Computed values

Calculations on Au1 La1 Mg1 Pt1 [R3m] with r2SCAN yield a real dielectric function ε_1(633 nm) of -4.0 and an imaginary part of the dielectric constant at a wavelength of 633 nm of 15. Calculations on Si2 Ti1 Zr1 [Pmn21] with r2SCAN yield a real dielectric function ε_1(633 nm) of 2.1 and an imaginary part of the dielectric constant at a wavelength of 633 nm of 18.